compound; symmetry; system; method; isotropic ¹⁷O hyperfine coupling a [MHz]; axial ¹⁷O hyperfine coupling b (A∥ = a + 2b) [MHz]; quadrupole coupling eQVzz/h of ¹⁷O [MHz]; net spin on the atom (in its Voronoi cell) [electrons]
monoclinic HfO2; P21/c; Sc on Hf's site next to Si on Hf's site, charge -2, spin 1/2, about C1 symmetry, nucleus: O with 1 Si at 1.68 Å, 1 Hf at 2.09 Å and 1 Sc at 2.15 Å, 1.68 Å from the atom with the most spin; PBEsol on HSE06 geometries; -30.3; -8.04; -2.30; 0.050
ordered Hf0.5Zr0.5O2; Pc, no. 7; (F_{O} + W_{Hf}) complex, polar orthorhombic phase, Hf and Zr in alternate (001) planes, charge -1, spin 1, on the O site with 2 Hf and 1 Zr at a mean 2.11 Å, about C1 symmetry, nucleus: O with 2 Zr at 2.13 to 2.25 Å, 1 W at 2.15 Å and 1 Hf at 2.21 Å, 2.15 Å from the atom with the most spin; DD-PBE0 on HSE06 geometries; -2.89; 2.50; 1.37; 0.086